{"formula": "Mg-segregated Cu(001)/TiN(001) coincidence interface", "case": "A = 0.83 nm² per solute, coincidence lattice of 13:9 surface meshes, azimuthal rotation 33.7°, TiN strained by 1.5% and 1.5%", "xc": "RPBE", "remark": "not checked against measurements; an idealized interface, with no sites tried inside the TiN", "segregation energy at the most stable site, relative to a substitutional site in bulk Cu (negative = favorable segregation) [eV]": -0.64}